First-principles data

Within r2SCAN+rVV10, an iron atom occupying a tungsten lattice site in W2B (tungsten hemiboride) [I4/mcm, no. 140] (dopant: Fe, 25%) is found to have a density of electronic states g(E) within roughly 0.4 eV on either side of the Fermi level of 0.496 states/eV per atom, a spin polarization near the Fermi level of -15.82 %, a M_tot per cell of 1.898 μ_B and a largest local spin magnetic moment μ_spin of 2.251 μ_B. Within optB88-vdW, Si8GeCSn6 [Cm] is found to have a density of electronic states g(E) within roughly 0.4 eV on either side of the Fermi level of 0.111 states/eV per atom. Within optPBE-vdW, Bi2SbSc6Se3 [C2/m, no. 12] is found to have a density of electronic states g(E) within roughly 0.4 eV on either side of the Fermi level of 0.547 states/eV per atom and a formation energy referenced to the R-3m phases of Sc2BiSe and Sc2SbSe of 1.354 meV per atom. Within AM05, Au substituting for Pt (next to 11 Pt and 1 Ti) in TiPt8 [I4/mmm] (6.25% Au) is found to have a density of electronic states g(E) within roughly 0.4 eV on either side of the Fermi level of 0.823 states/eV per atom. Within BEEF-vdW, a neutral In-on-Cu antisite in ScCoCuIn [F-43m] (32-atom cell) (remark: doubtful) is found to have a density of electronic states g(E) within roughly 0.4 eV on either side of the Fermi level of 0.717 states/eV per atom, a spin polarization near the Fermi level of -13.83 %, a M_tot per cell of 3.914 μ_B and a largest local spin magnetic moment μ_spin of 0.673 μ_B. Neutral magnesium on the gold site in Au2MgSc [Fm-3m, no. 225] (periodic cell with 64 atoms) was studied in LDA, where its density of electronic states g(E) within roughly 0.4 eV on either side of the Fermi level equals 0.540 states/eV per atom. Within rev-vdW-DF2, the neutral iridium vacancy (4-fold site) in AgGe4Ir3Sr2 [C222, no. 21] (periodic cell with 30 atoms) is found to have a density of electronic states g(E) within roughly 0.4 eV on either side of the Fermi level of 0.570 states/eV per atom. Within BEEF-vdW, neutral ruthenium on the platinum site in PtRu [P4/nmm, no. 129] (periodic cell with 36 atoms) is found to have a density of electronic states g(E) within roughly 0.4 eV on either side of the Fermi level of 1.004 states/eV per atom.